Calculated properties

Formula & System & Method & Result \\
\hline
transition state of the gas-phase reaction Hf(MeCp)2(CH3)2 + Si(OH)(CH3)(OSiH3)2 → Hf(OSi(CH3)(OSiH3)2)(MeCp)(CH3)2 + MeCpH & singlet path; second reactant: a molecular model of a silanol beside a methyl; surface modeled: a low-k organosilicate; MeCpH: 1-methylcyclopentadiene & ωB97X-D3(BJ) & Hf-C distance (breaking bond) 2.62 Å; Hf-C Mayer bond order (breaking bond) 0.67; H-O distance (breaking bond) 1.24 Å; H-O Mayer bond order (breaking bond) 0.34; Hf-O distance (forming bond) 2.14 Å; Hf-O Mayer bond order (forming bond) 0.52 \\
gas-phase reaction Hf(CH3O)3Cp + SiH(OSiH3)3 → HfH(CH3O)3 + Si(OSiH3)3(cyclo[CHCHCHCHCH]) & second reactant: a molecular model of a hydride; surface modeled: silica & ωB97X-D3(BJ) & Hf-C distance (reacting bond in the first reactant) 2.51 Å; Hf-C Mayer bond order (reacting bond in the first reactant) 1.56; Hirshfeld charge on the Hf in the first reactant 0.73 e; Si-H distance (reacting bond in the second reactant) 1.47 Å; Si-H Mayer bond order (reacting bond in the second reactant) 0.97; Hirshfeld charge on the Si at the reaction site in the second reactant 0.56 e \\